formula  case  functional  remark  carbon-13 contact hyperfine coupling [MHz]  b(¹³C) (where A∥ = a + 2b) [MHz]
4H-SiC  (H<sub>i</sub> + Mg<sub>Si</sub>) complex, 4H polytype, charge +1, spin 1, on the quasi-cubic site of Si, about Cs symmetry, nucleus: C with 3 Si at 1.85 to 1.87 Å and 1 Mg at 2.13 Å, with the most spin, mean of 2 alike  r2SCAN on HSE06 geometries  in a test radical the isotropic part was over 25% off the all-electron value  27.3  18.3